Calculated properties

| crystal | space group | case | functional | remark | result |
|---|---|---|---|---|---|
| silicon carbide | P6_3mc, no. 186 | substitutional Sc on the Si site at the C core of the vacancy Frank partial, 4H polytype, Burgers vector 1/4[0001], line along ⟨11-20⟩, fault plane (0001), lowest core structure found, one defect per 12.3 Å of line | HSE06 on r2SCAN geometries | not checked against measurements | lowest-formation-energy charge state in the dislocation core, EF at midgap -1 e; lowest-formation-energy charge state in the bulk crystal, EF at midgap -1 e; core-site defect level (+1/0) above bulk Ev 1.21 eV; core-site defect level (0/-1) above bulk Ev 1.43 eV; bulk defect level (0/-1) above Ev 0.45 eV |
| α-cristobalite SiO2(101) with 4.9 single silanols per nm² | - | etch step (*NH)2(*O)SiF + H(g) → (*NH)2SiHF + *O• (H• breaking the Si-O back bond, from the Si side; NH in place of two of the site's O neighbours), 1.63 nm² cell | r2SCAN+rVV10 | - | ZPE correction to the reactant adsorption energy 0.03 eV; ΔZPE of reaction, from isolated reactants to product 0.17 eV |
| hydroxylated α-Al2O3(1-102) (4.1 terminal OH/nm², 4.1 bridging OH/nm²) | - | C atom (bonded to 2 H, O and C) of intact adsorbed EtOH, coverage 0.82 per nm² | r2SCAN ΔSCF on r2SCAN+rVV10 geometries | - | C 1s binding energy (referenced to the vacuum level of the adsorbate-free surface, calibrated to one measured line) 291.80 eV |
| the gas-phase abstraction Al(C2H5)3 + CF3 → Al(C2H4)(C2H5)2 + CHF3 | - | - | ωB97M-V//ωB97X-D3(BJ) | - | Eckart tunnelling correction κ for the highest-energy TS at 100 °C 1.9; Eckart tunnelling correction κ for the highest-energy TS at 200 °C 1.5; Eckart tunnelling correction κ for the highest-energy TS at 300 °C 1.3; Eckart tunnelling correction κ for the highest-energy TS at 400 °C 1.2 |
| intermediate in the aqueous cleavage of the Si-O bond of Si-OH at a corner of the cube Si8O12, whose other corners bear H (a cluster model of SiO2) by acid hydrolysis with H3O⁺ | - | 3 further explicit waters, etchant at 1 mol/L, associative path; at this point: adduct | ωB97M-V/SMD//B3LYP-D4 | - | Wiberg bond order between the central Si and the leaving O 0.31; IAO atomic charge at the Si centre 1.92 e; IAO charge on the leaving O -0.70 e |
| second transition state in the aqueous cleavage of the Si-C bond of SiF3-CH=CH2 (a cluster model of a low-k film, as made or after a plasma) by F⁻ | - | 3 further explicit waters, etchant at 1 mol/L, associative path; at this point: Si-O forms | ωB97M-V/SMD//B3LYP-D4 | - | Wiberg bond order between the central Si and the leaving C 0.73; IAO atomic charge at the Si centre 1.92 e; IAO charge on the leaving C -0.61 e; Si-O WBO (bond being formed) 0.09 |
| NH3-mediated Si–O bond hydrolysis in Si(OSiH3)3–OH (SiO2 cluster model) in water | - | 3 further explicit waters, etchant at 1 mol/L, associative path | ωB97M-V/SMD//B3LYP-D4 | this method missed its lab check | effective activation Gibbs energy at 25 °C (maximum rise above the lowest preceding minimum, reactants included) 58.3 kJ/mol; log10 k (Eyring, per bond, k in s⁻¹, 25 °C, 1 M etchant) 2.6; common logarithm of the per-bond second-order rate constant k2 in L mol⁻¹ s⁻¹ (Eyring theory, 25 °C, infinite dilution) 2.6 |
| HZO | Pc, no. 7 | Ta_{Hf} defect, polar orthorhombic phase, Hf and Zr in alternate (001) planes, charge -2, spin 1/2, about C1 symmetry, nucleus: O with 1 Hf at 2.06 Å, 2 Zr at 2.07 to 2.51 Å and 1 Ta at 2.10 Å, 2.1 Å from the atom with the most spin | DD-PBE0 on HSE06 geometries | this charge is never the stable one | a_iso(¹⁷O) -0.05 MHz; anisotropic ¹⁷O hyperfine coupling constant b (A∥ = a + 2b) -4.51 MHz; ¹⁷O quadrupolar coupling constant CQ -1.32 MHz; local spin population from Voronoi analysis 0.052 electrons |